DFT results

AlGa3P4 on Si at +1.2% strain, anion first by DFT (PBEsol) => size of the barrier's strain 0.977 %
CaLa2S3F2 (P4/nmm) by r2SCAN meta-GGA => density 4.64 g/cm³, energy above competing phases 25 meV/atom, cohesive energy 5.76 eV/atom
monoclinic potassium hexachlorotellurate(IV) by r2SCAN+rVV10 => density 2.72 g/cm³, energy above competing phases -60 meV/atom, cohesive energy 2.88 eV/atom; vs experiment: K2TeCl6 (phase not stated): density 2.645 g/cm³
NaBaHTe (P-6m2) by HSE06 hybrid DFT => calculated least direct gap 3.06 eV
Sr3SbBO3 (P63/mmc), (10-13) surface by r2SCAN+rVV10 (remark: may be polar) => surface energy 1.19 J/m²
(001)-oriented CsPd2P2 surface (I4/mmm, No. 139) by DFT (PBE) => surface energy 0.25 J/m²
Ag on 2-plane MgS on GaAs(110) by r2SCAN => electron barrier 1.27 eV
(110)-oriented Lu2OsIr surface (Fm-3m, No. 225) by r2SCAN meta-GGA => surface energy 2.07 J/m²